Calculated properties

When the (2 1 0) surface of cubic Zn₄Ga₃B₃O₁₃ (space group P4̄3n) is calculated with DFT-r2SCAN, the surface energy σ is 1.3 J m-2.

We ran DFT-r2SCAN on the (1 1 2) surface of tetragonal ScHf₂ZrOs₄ (space group I4/mmm) and found that its surface energy σ is 2.9 J m-2.

We ran DFT-r2SCAN on the (1 5 0) surface of orthorhombic RaTl (space group Cmcm) and found that its surface energy σ is 0.4 J m-2.

We ran DFT-r2SCAN on the (101̄1) surface of rhombohedral KNa₂AlF₆ (space group R3) (remark: perhaps lowered by a distortion) and found that its surface energy σ is 0.9 J m-2.

We ran DFT-r2SCAN on the (101̄2) surface of hexagonal ScTaB₄ (space group P6/mmm) and found that its surface energy σ is 2.9 J m-2.

We ran r2SCAN+U on the (1 3 0) surface of orthorhombic Pb₂TiVO₆ (space group Ima2) and found that its surface energy σ is 0.8 J m-2.

We ran r2SCAN+rVV10 on the (1 0 5) surface of tetragonal LiCa₅BiS₂F₁₀ (space group I4mm) and found that its surface energy σ is 0.6 J m-2.

We ran r2SCAN+rVV10 on the (100) surface of double perovskite Cs2AgGaBr6 (space group Fm-3m) and found that its surface energy σ is 0.2 J m-2.

When the (01-11) surface of CsIO3 (space group R3m) is calculated with r2SCAN+rVV10, the surface energy σ is 0.5 J m-2.

We ran DFT-r2SCAN on the (1 0 1) surface of monoclinic Y₂Zr₂N₃ (space group C2/m) and found that its surface energy σ is 1.5 J m-2.

When the (101̄3) surface of hexagonal Y₂ZrNb₂B₁₀ (space group P6mm) is calculated with DFT-r2SCAN, the surface energy σ is 3.0 J m-2.

When the (1 1 1̄) surface of triclinic SiTe₂O₈ (space group P1̄) is calculated with DFT-r2SCAN, the surface energy σ is 1.2 J m-2.